DFT results

UBaP2 in R-3m | DFT (r2SCAN) (remark: the magnetic order is undecided) | total magnetic moment per atom: 0.5 μB/atom